triclinic Li3MnSe6Ti2 (P-1) was studied in r2SCAN shifted to the HSE06 gap, where its zero-frequency electronic refractive index equals 3.10, its electronic contribution to the dielectric constant equals 9.59, its index of refraction at 589 nm equals 3.08, its long-wavelength birefringence equals 0.556, its refractive-index anisotropy at 589 nm equals 0.168 and its photon energy hν at the 1 per micron onset of direct absorption equals 1.42 eV.
Within r2SCAN+rVV10 shifted to the HSE06 gap, monoclinic C9H4FeN2O4 (P2_1/c) is found to have a zero-frequency electronic refractive index of 1.83, an electronic contribution to the dielectric constant of 3.34, an index of refraction at 589 nm of 1.87, a long-wavelength birefringence of 0.315, a refractive-index anisotropy at 589 nm of 0.349 and a νd of 25.
tetragonal BiCl6Tl3 (P4_2/m) was studied in r2SCAN shifted to the HSE06 gap with spin–orbit coupling, where its zero-frequency electronic refractive index equals 2.21, its electronic contribution to the dielectric constant equals 4.88, its index of refraction at 589 nm equals 2.35, its long-wavelength birefringence equals 0.040, its refractive-index anisotropy at 589 nm equals 0.047 and its νd equals 10.
Within r2SCAN+rVV10 shifted to the HSE06 gap, orthorhombic Cl3LiRb2 (Cmcm) is found to have a zero-frequency electronic refractive index of 1.60, an electronic contribution to the dielectric constant of 2.57, an index of refraction at 589 nm of 1.62, a long-wavelength birefringence of 0.007, a refractive-index anisotropy at 589 nm of 0.008 and a νd of 53.
Within r2SCAN shifted to the HSE06 gap with spin–orbit coupling, orthorhombic AlBi2LiRb2 (Ibam) is found to have a zero-frequency electronic refractive index of 3.11, an electronic contribution to the dielectric constant of 9.69, an index of refraction at 589 nm of 3.52, a long-wavelength birefringence of 0.350, a refractive-index anisotropy at 589 nm of 0.421 and a photon energy hν at the 1 per micron onset of direct absorption of 0.66 eV.
rhombohedral O6RhScSr3 (R-3c) was studied in r2SCAN shifted to the HSE06 gap, where its zero-frequency electronic refractive index equals 2.05, its electronic contribution to the dielectric constant equals 4.19, its index of refraction at 589 nm equals 2.09, its long-wavelength birefringence equals 0.148, its refractive-index anisotropy at 589 nm equals 0.167 and its νd equals 31.
Fe2PoCl8 (C2/m) was studied in r2SCAN+U+rVV10 shifted to the HSE06 gap, where its zero-frequency electronic refractive index equals 2.06, its electronic contribution to the dielectric constant equals 4.23, its index of refraction at 589 nm equals 2.20, its long-wavelength birefringence equals 0.147, its refractive-index anisotropy at 589 nm equals 0.220 and its photon energy hν at the 1 per micron onset of direct absorption equals 2.49 eV.
Within r2SCAN+rVV10 shifted to the HSE06 gap, orthorhombic MgPo2Rb2 (Ibam) is found to have a zero-frequency electronic refractive index of 2.20, an electronic contribution to the dielectric constant of 4.84, an index of refraction at 589 nm of 2.41, a long-wavelength birefringence of 0.053, a refractive-index anisotropy at 589 nm of 0.071 and a photon energy hν at the 1 per micron onset of direct absorption of 2.42 eV.
monoclinic Co2O5P (C2/c) was studied in r2SCAN+U shifted to the HSE06 gap, where its zero-frequency electronic refractive index equals 2.11, its electronic contribution to the dielectric constant equals 4.44, its index of refraction at 589 nm equals 2.45, its long-wavelength birefringence equals 0.350, its refractive-index anisotropy at 589 nm equals 0.733 and its photon energy hν at the 1 per micron onset of direct absorption equals 2.33 eV.
tetragonal Na2O7P2Zn (P4_2/mnm) was studied in r2SCAN shifted to the HSE06 gap, where its zero-frequency electronic refractive index equals 1.55, its electronic contribution to the dielectric constant equals 2.41, its index of refraction at 589 nm equals 1.56, its long-wavelength birefringence equals 0.004, its refractive-index anisotropy at 589 nm equals 0.004 and its νd equals 76.
Within r2SCAN shifted to the HSE06 gap, monoclinic F5HNa6 (C2/m) is found to have a zero-frequency electronic refractive index of 1.38, an electronic contribution to the dielectric constant of 1.90, an index of refraction at 589 nm of 1.39, a long-wavelength birefringence of 0.000, a refractive-index anisotropy at 589 nm of 0.000 and a νd of 55.
triclinic C4H5N3I2 (P-1) was studied in r2SCAN+rVV10 shifted to the HSE06 gap, where its zero-frequency electronic refractive index equals 1.84, its electronic contribution to the dielectric constant equals 3.40, its index of refraction at 589 nm equals 1.88, its long-wavelength birefringence equals 0.327, its refractive-index anisotropy at 589 nm equals 0.360 and its νd equals 29.